Calculated properties

HSE03 run on GeSi2N4 (R3m, No. 160), +3% [0001] uniaxial strain finished: calculated smallest valence-to-conduction band gap at the same k-point = 3.335 eV
DFT-LDA run on SnSi2O6 (C2, No. 5), uniaxial strain ∥ [100]: +2%, transverse dimensions constant finished: calculated bandgap energy = 3.34 eV
DFT (PBEsol) run on Na2TaNbO6 (R-3) (remark: doubtful) finished: electron effective mass m* = 0.46 m₀
DFT (PBEsol) run on Li7TaAs4 (C2/c, No. 15) finished: electron effective mass m* = 0.66 m₀